First-principles data

Within DFT-PBE, In2Al2As3P (space group Fmm2, #42) is found to have a calculated widest gap in the density of states around EF of 0.704 eV and a calculated energy gap between occupied and unoccupied states of 0.704 eV.